Calculated properties

| formula | space group | case | method | remark | result |
|---|---|---|---|---|---|
| AlF3/Rh(211) adsorption system | - | - | RPBE//rev-vdW-DF2 | the same calculation in rev-vdW-DF2 missed its lab check on binding energies | ΔG of adsorption at 200 °C and a pressure of 10 Pa, harmonic adsorbate model 0.32 eV; ΔG of adsorption at 300 °C and a pressure of 10 Pa, harmonic adsorbate model 0.56 eV; ΔG of adsorption at 400 °C and a pressure of 10 Pa, harmonic adsorbate model 0.79 eV |
| hexagonal lanthanum oxide | P-3m1, #164 | antimony replacing lanthanum (Sb_La) | hybrid DFT (HSE06) | - | nearest-neighbor Sb-O distance (charge state +2) 2.02 Å; Sb dopant offset from the lattice site at q = +2 0.24 Å; nearest-neighbor Sb-O distance (charge state 0) 2.04 Å; Sb dopant offset from the lattice site at q = 0 0.21 Å |
| amorphous-phase Ga2O3 | - | O atom (bonded to 4 Ga at 1.94 to 2.30 Å), defect-free quenched configuration #1 | r2SCAN with semicore states | such values missed their lab check; a learned potential made the glass | ¹⁷O quadrupole coupling constant (C_Q) -3.56 MHz |
| α-alumina | - | zinc replacing aluminum (Zn_Al), defect charge -1, concentration 1e20 cm⁻³, carrier-phonon scattering not included | PBEsol (partly with r2SCAN force constants) + T-matrix and Boltzmann transport | the same calculation in r2SCAN missed its lab check on dopants that give free carriers | mean inverse phonon lifetime at 2 THz from the defect mass difference alone 0.19 ns⁻¹; mean inverse phonon lifetime at 3 THz from the defect mass difference alone 1.2 ns⁻¹; mean inverse phonon lifetime at 4 THz from the defect mass difference alone 6.1 ns⁻¹; mean inverse phonon lifetime at 6 THz from the defect mass difference alone 100 ns⁻¹; mean inverse phonon lifetime at 8 THz from the defect mass difference alone 76 ns⁻¹; mean inverse phonon lifetime at 12 THz from the defect mass difference alone 34 ns⁻¹ |
| Gd/Ta co-substituted Pca2₁ Hf0.5Zr0.5O2 (Gd on 12.5% of cation sites, Ta on 12.5% of cation sites) | - | zero stress, single Hf12Zr12Gd4Ta4O64 SQS, lowest-energy unconstrained switching path found, 32 f.u. reversed | r2SCAN+rVV10 | not checked against measurements; the saddle is unconfirmed; may be too low | ferroelectric switching barrier 21.6 meV per formula unit |
| displacement of 3 H2O from [Cu(H2O)6]²⁺(aq) by C2H6O7P2²⁻(aq) to form [Cu(C2H6O7P2)(H2O)3](aq) | - | ligand, in any protonation state: 1-hydroxyethane-1,1-diphosphonate | ωB97M-V/SMD//B3LYP-D4 with 12 explicit outer waters | this method missed its lab check; the method's mean absolute error on like measurements is 1.8 log units | lg K for complex formation at 25 °C 7.8; standard Gibbs free energy of reaction at 25 °C -44.7 kJ mol⁻¹ |
| indium zinc oxide (amorphous, 1 In per 1 Zn) | - | Zn atom (bonded to 4 O; 3.50 Å from the defect) at an O vacancy (charge 0; the missing O was bonded to 4 In; nearest metals In at 1.9 Å, In at 2.1 Å, In at 2.2 Å, In at 2.4 Å and Zn at 3.5 Å) | DFT (r2SCAN) | not checked against measurements; a learned potential made the glass; it may ionize in a larger cell; with the core hole its sign may differ | initial-state Zn 1s core-level binding energy shift relative to the Zn average in the defect-free film 0.19 eV; ΔEB(Zn 1s, initial state) with respect to the same site in the defect-free cell 0.13 eV |
| dicobalt hexacarbonyl tert-butylacetylene adsorbed on β-Si3N4(0001) with 6.0 OH and 6.0 NH per nm² | - | molecular adsorption, coverage 0.67 nm⁻² | RPBE-D3//r2SCAN+rVV10 | not checked against measurements; the surface is metastable, as it has a lower form | electronic adsorption energy ΔE_ads, exothermic negative -0.73 eV |
| antipolar orthorhombic (Pbca) ZrO2 | - | clamped to the polar phase's (111) plane at -2% biaxial strain, in its own lowest orientation | DFT (r2SCAN) | not checked against measurements | energy referenced to the polar Pca21 film -17.0 meV per formula unit |
| a free-standing (011) film of 8 cation layers cut from polar orthorhombic (Pca21) Hf0.5Zr0.5O2 | - | polar axis c, Hf and Zr in alternate planes, with 2 H2O taken up on each face and 1 × (H⁺ taken off on the positive face and H⁺ added on the negative face) per 37 Å² cell | one-shot HSE06 on r2SCAN+rVV10 orbitals and geometries | not checked against measurements; sensitive to the arrangement of H; the k-mesh can miss a band edge | ionization energy at the positive polar face 7.95 eV; IE of the P⁻ face 6.58 eV; depth of the conduction band minimum below the vacuum level of the positive polar face 2.39 eV; electron affinity (negative polarization face) 1.03 eV; theoretical energy band gap (counting any surface states) 5.6 eV |
| Si3N4/Al0.25Ga0.75N (polar faces) | - | N atom (bonded to 1 Si at 1.84 Å, 1 Al at 1.91 Å and 2 Ga at 1.98 to 2.06 Å; 5.1 Å from the defect's centre; 0.7 Å into the Al0.25Ga0.75N from the interface at the N face (000-1) of Al0.25Ga0.75N) at an N vacancy (charge +2; spin moment 1 μB; 1.8 Å into the amorphous Si3N4 from the interface at the N face (000-1) of Al0.25Ga0.75N) in a stack | HSE06 ΔSCF | atoms' shifts narrowly missed their lab check; one small model of the interface; the mean of any spin-split line; not converged with the cell's size | N 1s core-level shift (CLS) referenced to the same atom in the defect-free cell 2.45 eV |
| Σ53 (6-41)[11-2] symmetric tilt grain boundary in diamond-cubic Si | - | - | DFT (r2SCAN) | may depend on the cell's size | r_min(Si–Si) 2.30 Å |